Calculated properties

LAK on r2SCAN geometries run on low-density a-InGaZnO4 (ρ = 5.53 g/cm³), Zn atom (bonded to 4 O at 1.87 to 2.06 Å), sample 1, generated by quenching, no defect introduced (remark: such values missed their lab check; a learned potential made the glass) finished: quadrupole coupling C_Q of ⁶⁷Zn = 22.7 MHz